Q: What does HISS give for an arsenic dopant on an aluminum site (As_Al) in wurtzite AlN (P6₃mc) (net spin moment: 0 μB for charge +2, 1 μB for charge +1) (remark: one charge is never the lowest (negative U); such values missed their lab check)?
A: The vertical emission energy for radiative electron capture at charge state +2 is 0.88 eV, the vertical photoionization energy for electron emission from charge state +1 is 4.35 eV, the vertical emission energy for radiative hole capture at charge state +1 is 2.27 eV and the vertical optical ionization energy, hole to the valence band, initial charge state +2 is 5.74 eV.

Task: estimate the HISS result for a rhodium dopant on a gallium site (Rh_Ga) in beta-Ga₂O₃ (Ga site, CN = 6 (O), d_avg = 2.00 Å, M = 2 μB (q = +2), 1 μB (q = +1)) (remark: such values missed their lab check).
Answer: vertical emission energy for radiative electron capture at charge state +2 4.05 eV

Q: What does HSE06 give for the carbon-carbon pair (C_Si–C_Si) in Si-I (net spin moment: 1 μB for charge -1, 0 μB for charge -2) (remark: the pair isn't bound at some charges; such energies were too low in their lab check)?
A: The vertical emission energy for radiative electron capture at charge state -1 is 0.06 eV, the vertical photoionization energy for electron emission from charge state -2 is 0.30 eV, the vertical emission energy for radiative hole capture at charge state -2 is 0.84 eV and the vertical optical ionization energy, hole to the valence band, initial charge state -1 is 1.08 eV.

Q: What does HISS give for interstitial Ta in β-Si3N4 (P63/m) (net spin 2 μB at charge +3 and 3 μB at charge +2) (remark: such values missed their lab check)?
A: The vertical emission energy for radiative electron capture at charge state +3 is 4.99 eV, the vertical photoionization energy for electron emission from charge state +2 is 5.98 eV, the vertical emission energy for radiative hole capture at charge state +2 is 0.64 eV and the vertical optical ionization energy, hole to the valence band, initial charge state +3 is 1.64 eV.

Task: estimate the r2SCAN result for the sulfur-hydrogen pair (S_O–Hᵢ) in monoclinic HfO₂ (P2₁/c) (O site, CN = 3 (Hf), d_avg = 2.08 Å, M = 0 μB (q = +3), 1 μB (q = +2)) (remark: it has rearranged away from the named sites; one charge is never the lowest (negative U); such energies were too low in their lab check).
Answer: vertical emission energy for radiative electron capture at charge state +3 0.94 eV

Q: What does HISS give for the manganese-vacancy pair (Mn_Ga–V_N) in wurtzite GaN (net spin moment: 4 μB for charge +3, 3 μB for charge +2) (remark: a lower electronic state was found; such values missed their lab check)?
A: The vertical emission energy for radiative electron capture at charge state +3 is 2.36 eV and the vertical optical ionization energy, hole to the valence band, initial charge state +3 is 1.70 eV.

Task: estimate the DD-r2SCAN result for a lithium dopant on a magnesium site (Li_Mg) in cubic MgO (magnesium oxide) (Fm-3m) (net spin moment: 1 μB for charge 0, 0 μB for charge -1) (remark: such values missed their lab check).
Answer: vertical emission energy for radiative electron capture at charge state 0 5.65 eV and vertical optical ionization energy, hole to the valence band, initial charge state 0 2.97 eV

Q: What does DD-r2SCAN give for a silver dopant on an indium site (Ag_In) in bixbyite In₂O₃ (In site type: 6 × O at mean 2.18 Å, spin polarization 1 μB at q = +1 and 0 μB at q = 0, metastable minimum used for q = 0) (remark: a lower electronic state was found; such values missed their lab check)?
A: The vertical emission energy for radiative electron capture at charge state +1 is 1.09 eV and the vertical photoionization energy for electron emission from charge state 0 is 2.90 eV.